rev-vdW-DF2 run on TiS3 [P2_1/m], +1.8% shear deformation between [100] and [010] finished: total energy per atom referenced to zero strain = 0.568 meV atom⁻¹, σ_shear = 0.556 GPa
MACE-MPA-0 (machine-learned potential) run on SnPtS4 [P-4m2], +3% uniaxial deformation along [001], cell otherwise fixed finished: total energy per atom referenced to zero strain = 4.468 meV atom⁻¹, uniaxial normal stress (compression negative) = 2.051 GPa
DFT (PBEsol) run on ZnSnSb2 [I-42d], -2% biaxial strain in the (110) plane finished: total energy per atom referenced to zero strain = 7.369 meV atom⁻¹, mean in-plane stress (negative in compression) = -1.921 GPa
vdW-DF3-opt2 run on tetradymite-type Sb2SeTe2, +5.4% shear deformation between [1-100] and [0001] finished: total energy per atom referenced to zero strain = 5.881 meV atom⁻¹, σ_shear = 0.951 GPa
SOGGA run on MnFe2MgN [P4/mmm], (001) biaxial strain, ε∥ = +2%, ε⊥ = 0 finished: total energy per atom referenced to zero strain = 11.67 meV atom⁻¹, mean in-plane stress (negative in compression) = 8.104 GPa
DFT (PBEsol) run on ordered Cd0.2Mg0.2Zn0.6O [P1], +2.4% uniaxial deformation along [010], cell otherwise fixed finished: total energy per atom referenced to zero strain = 4.024 meV atom⁻¹, uniaxial normal stress (compression negative) = 4.525 GPa
MACE-MPA-0 (machine-learned potential) run on BaAuAg [C2/m], -0.75% uniaxial deformation along [100] finished: total energy per atom referenced to zero strain = 0.213 meV atom⁻¹, uniaxial normal stress (compression negative) = -0.305 GPa
PET-OMat-S (machine-learned potential) run on PtPdGe2 [Pmn21], +1.5% biaxial strain in the (001) plane, other dimensions held finished: total energy per atom referenced to zero strain = 6.950 meV atom⁻¹, mean in-plane stress (negative in compression) = 4.206 GPa
r2SCAN meta-GGA run on Rb2KAg3Sb2 [R-3m], ε_biax = -1% in the (10-10) plane finished: total energy per atom referenced to zero strain = 0.580 meV atom⁻¹, mean in-plane stress (negative in compression) = -0.276 GPa
EAM (force field) run on Ti2Mo5Co [Pmmm], +3% uniaxial deformation along [100] finished: total energy per atom referenced to zero strain = 9.712 meV atom⁻¹, uniaxial normal stress (compression negative) = 6.558 GPa
DFT (PBEsol) run on MgGeO3 ilmenite, -1% uniaxial deformation along [1-100] finished: total energy per atom referenced to zero strain = 0.960 meV atom⁻¹, uniaxial normal stress (compression negative) = -2.918 GPa
r2SCAN+D3(BJ) run on CH3F2NOS [P-1], ε_biax = -1% in the (100) plane finished: total energy per atom referenced to zero strain = 0.124 meV atom⁻¹, mean in-plane stress (negative in compression) = -0.185 GPa
DFT (PBEsol) run on Sn4SSe3 [C2/m], -2.4% uniaxial strain along [001] finished: total energy per atom referenced to zero strain = 2.856 meV atom⁻¹, uniaxial normal stress (compression negative) = -1.373 GPa
r2SCAN meta-GGA run on Cd3Hg2ZnTe6 [Cm], (001) biaxial strain, ε∥ = +3%, ε⊥ = 0 (remark: doubtful) finished: total energy per atom referenced to zero strain = 16.27 meV atom⁻¹
SevenNet-0 (machine-learned potential) run on Hf3ZrNi4Ga2Sb2 [C2], +2.4% uniaxial strain along [001] finished: total energy per atom referenced to zero strain = 3.942 meV atom⁻¹, uniaxial normal stress (compression negative) = 2.786 GPa
r2SCAN meta-GGA run on ordered Ta0.2Nb0.8Ru [P2/m], +0.8% uniaxial deformation along [001] (remark: doubtful) finished: total energy per atom referenced to zero strain = 0.614 meV atom⁻¹
PET-MAD-S 1.6 (machine-learned potential) run on Ti5Rh [C2/m], +3.38% shear deformation between [001] and [010] finished: total energy per atom referenced to zero strain = 3.860 meV atom⁻¹, σ_shear = 2.313 GPa
MACE-MPA-0 (machine-learned potential) run on WPd6Ga [P4/mmm], +2% biaxial strain in the (100) plane, other dimensions held finished: total energy per atom referenced to zero strain = 13.88 meV atom⁻¹, mean in-plane stress (negative in compression) = 6.908 GPa
r2SCAN meta-GGA run on ordered Mg0.25Cd0.25Zn0.5O [R3m], -2% uniaxial deformation along [0001] finished: total energy per atom referenced to zero strain = 2.926 meV atom⁻¹, uniaxial normal stress (compression negative) = -3.491 GPa
r2SCAN meta-GGA run on HgZn4S2Te3 [R3m], +1% biaxial strain in the (0001) plane finished: total energy per atom referenced to zero strain = 1.482 meV atom⁻¹, mean in-plane stress (negative in compression) = 0.946 GPa
PET-OMat-S (machine-learned potential) run on Cu2Sb-type MnAlGe, -1% uniaxial deformation along [100] finished: total energy per atom referenced to zero strain = 0.512 meV atom⁻¹, uniaxial normal stress (compression negative) = -1.107 GPa
DFT (PBEsol) run on RhSb2 [P2_1/c], +2.4% uniaxial deformation along [100] finished: total energy per atom referenced to zero strain = 5.675 meV atom⁻¹, uniaxial normal stress (compression negative) = 3.672 GPa
DFT (PBEsol) run on ordered Cs0.5Na0.5BiTi2O6 [Amm2], ε_biax = -1.5% in the (001) plane finished: total energy per atom referenced to zero strain = 3.350 meV atom⁻¹, mean in-plane stress (negative in compression) = -2.573 GPa
PET-OMat-S (machine-learned potential) run on Lu3ScHfN4 [Cm], +3% shear deformation between [010] and [100] finished: total energy per atom referenced to zero strain = 4.380 meV atom⁻¹, σ_shear = 3.214 GPa